tetragonal Ti2MoPb [P4/mmm, no. 123] by the Boltzmann equation for a metal (r²SCAN, scaled by Ziman's formula, with PBEsol's spin-orbit correction) => phonon-limited resistivity at 77 K by Ziman's formula 5.65 μΩ cm